Task: estimate the HSE06 + spin-orbit coupling result for rhombohedral molybdenum(IV) sulfide.
Answer: intrinsic Seebeck coefficient at 900 K with DOS scattering 634 μV/K